Computed values

PBEsol gives NbV5Ga2 in #115 (remark: doubtful: it includes the strain energy of another functional's geometry) an alloy formation enthalpy from the Pm-3n parent compounds V3Ga and Nb3Ga of 21.97 meV/atom.